Calculated properties

crystal	case	theory	remark	result
Sr/Sn co-substituted wurtzite GaN with cation-site fractions of 12.5% Sr and 12.5% Sn	fully relaxed, single Ga<sub>36</sub>Sr<sub>6</sub>Sn<sub>6</sub>N<sub>48</sub> SQS, single domain	LDA	not checked against measurements; the gap is narrow, which makes responses unsure	elastic constant C11 263 GPa; elastic constant C12 119 GPa; elastic constant C13 99 GPa; elastic constant C33 282 GPa; elastic constant C44 68 GPa
gallium- and scandium-doped Pca2_1 ZrO<sub>2</sub> with the two dopants on 6.25% and 6.25% of the cation sites respectively and 3.12% of the O sites vacant for charge compensation	no applied stress, random alloy modelled by one Zr<sub>28</sub>Ga<sub>2</sub>Sc<sub>2</sub>O<sub>62</sub> SQS, single-domain, axis convention: 1 the longest axis, 3 parallel to P on the fluorite-referenced branch	GGA-PBEsol	not checked against measurements; the polar phase is strongly distorted	elastic constant C11 304 GPa; elastic constant C22 340 GPa; elastic constant C33 347 GPa; elastic constant C23 118 GPa; elastic constant C13 100 GPa; elastic constant C12 122 GPa
HfO<sub>2</sub> (polar orthorhombic, No. 29) doped with Ta on 12.5% of cation sites and N on 6.25% of anion sites	no applied stress, random alloy modelled by one Hf<sub>28</sub>Ta<sub>4</sub>O<sub>60</sub>N<sub>4</sub> SQS, single-domain, axis convention: 1 the longest axis, 3 parallel to P on the fluorite-referenced branch	HSE	not checked against measurements	elastic constant C11 382 GPa; elastic constant C22 431 GPa; elastic constant C33 431 GPa; elastic constant C23 139 GPa; elastic constant C13 107 GPa; elastic constant C12 141 GPa
In-substituted wurtzite AlN (16.7% cation-site substitution)	(0001) film, -3% biaxial strain, one Al<sub>40</sub>In<sub>8</sub>N<sub>48</sub> SQS, single-domain	r2SCAN+rVV10	not checked against measurements	elastic constant C11 415 GPa; elastic constant C12 177 GPa; elastic constant C13 114 GPa; elastic constant C33 438 GPa; elastic constant C44 93 GPa
lanthanum- and cerium-doped Pca2_1 HfO<sub>2</sub> with the two dopants on 6.25% and 3.12% of the cation sites respectively and 1.56% of the O sites vacant for charge compensation	no applied stress, random alloy modelled by one Hf<sub>29</sub>La<sub>2</sub>CeO<sub>63</sub> SQS, single-domain, axis convention: 1 the longest axis, 3 parallel to P on the fluorite-referenced branch	GGA-PBEsol	not checked against measurements	elastic constant C11 347 GPa; elastic constant C22 360 GPa; elastic constant C33 365 GPa; elastic constant C23 127 GPa; elastic constant C13 115 GPa; elastic constant C12 138 GPa
tin-doped ZrO<sub>2</sub> in the polar Pca2_1 phase, Sn on 25% of cation sites	no applied stress, random alloy modelled by one Zr<sub>24</sub>Sn<sub>8</sub>O<sub>64</sub> SQS, single-domain, axis convention: 1 the longest axis, 3 parallel to P on the fluorite-referenced branch	r2SCAN+rVV10	not checked against measurements	elastic constant C11 147 GPa; elastic constant C22 343 GPa; elastic constant C33 325 GPa; elastic constant C23 95 GPa; elastic constant C13 -1 GPa; elastic constant C12 54 GPa
Ca/Ge co-substituted wurtzite GaN with cation-site fractions of 8.33% Ca and 8.33% Ge	fully relaxed, single Ga<sub>40</sub>Ca<sub>4</sub>Ge<sub>4</sub>N<sub>48</sub> SQS, single domain	LDA	not checked against measurements	elastic constant C11 318 GPa; elastic constant C12 129 GPa; elastic constant C13 106 GPa; elastic constant C33 339 GPa; elastic constant C44 82 GPa
Sr/Hf co-substituted wurtzite AlN with cation-site fractions of 25% Sr and 25% Hf	fully relaxed, single Al<sub>24</sub>Sr<sub>12</sub>Hf<sub>12</sub>N<sub>48</sub> SQS, single domain	r2SCAN+rVV10	not checked against measurements	elastic constant C11 211 GPa; elastic constant C12 115 GPa; elastic constant C13 101 GPa; elastic constant C33 158 GPa; elastic constant C44 66 GPa
wurtzite ZnO with Ca on 8.33% of the cation sites	(0001) film at -1% biaxial strain, one quasi-random Zn44Ca4O48 cell, single domain	r²SCAN	not checked against measurements	elastic constant C11 198 GPa; elastic constant C12 127 GPa; elastic constant C13 114 GPa; elastic constant C33 206 GPa; elastic constant C44 34 GPa
polar o-HfO<sub>2</sub> (Pca21) with 12.5% La on the cation sublattice in adjacent-site clusters and 3.12% compensating vacancies on the O sublattice	0 GPa, relaxed Hf<sub>28</sub>La<sub>4</sub>O<sub>62</sub> supercell, single domain, 1-axis on the long axis, 3-axis on the polarization vector as defined from cubic fluorite	GGA-PBEsol	not checked against measurements; the polar phase is strongly distorted	elastic constant C11 322 GPa; elastic constant C22 359 GPa; elastic constant C33 369 GPa; elastic constant C23 139 GPa; elastic constant C13 122 GPa; elastic constant C12 135 GPa
wurtzite GaN with Si on 12.5% of the cation sites and compensating vacancies on 4.17% of the cation sites	stress-free, one quasi-random Ga40Si6N48 cell, single domain	HSE	not checked against measurements	elastic constant C11 354 GPa; elastic constant C12 126 GPa; elastic constant C13 92 GPa; elastic constant C33 381 GPa; elastic constant C44 98 GPa
Mg-substituted wurtzite ZnO (33.3% cation-site substitution)	(0001) film, +1% biaxial strain, one Zn<sub>32</sub>Mg<sub>16</sub>O<sub>48</sub> SQS, single-domain	r²SCAN	not checked against measurements	elastic constant C11 203 GPa; elastic constant C12 115 GPa; elastic constant C13 103 GPa; elastic constant C33 174 GPa; elastic constant C44 47 GPa
Ga-substituted polar orthorhombic Hf<sub>0.5</sub>Zr<sub>0.5</sub>O<sub>2</sub> with Ga on 12.5% of cation sites and 3.12% of the O sites vacant to compensate it	film orientation (111), biaxial strain 0%, alloy model: one Hf<sub>14</sub>Zr<sub>14</sub>Ga<sub>4</sub>O<sub>62</sub> SQS, domain state: single, tensor axes: 1 = long axis, 3 = P direction from the fluorite reference	LDA	not checked against measurements	elastic constant C11 340 GPa; elastic constant C22 364 GPa; elastic constant C33 373 GPa; elastic constant C23 129 GPa; elastic constant C13 107 GPa; elastic constant C12 139 GPa
Be/Zr co-substituted wurtzite GaN with cation-site fractions of 16.7% Be and 16.7% Zr	fully relaxed, single Ga<sub>32</sub>Be<sub>8</sub>Zr<sub>8</sub>N<sub>48</sub> SQS, single domain	r2SCAN+rVV10	not checked against measurements	elastic constant C11 299 GPa; elastic constant C12 137 GPa; elastic constant C13 121 GPa; elastic constant C33 283 GPa; elastic constant C44 85 GPa
Be/Si co-substituted wurtzite AlN with cation-site fractions of 16.7% Be and 16.7% Si	fully relaxed, single Al<sub>32</sub>Be<sub>8</sub>Si<sub>8</sub>N<sub>48</sub> SQS, single domain	HSE	not checked against measurements	elastic constant C11 399 GPa; elastic constant C12 127 GPa; elastic constant C13 106 GPa; elastic constant C33 386 GPa; elastic constant C44 126 GPa
cation-codoped polar orthorhombic ZrO<sub>2</sub> containing Ga (3.12% of cation sites) and Nb (3.12% of cation sites)	no applied stress, random alloy modelled by one Zr<sub>30</sub>GaNbO<sub>64</sub> SQS, single-domain, axis convention: 1 the longest axis, 3 parallel to P on the fluorite-referenced branch	GGA-PBEsol	not checked against measurements	elastic constant C11 340 GPa; elastic constant C22 365 GPa; elastic constant C33 363 GPa; elastic constant C23 122 GPa; elastic constant C13 103 GPa; elastic constant C12 131 GPa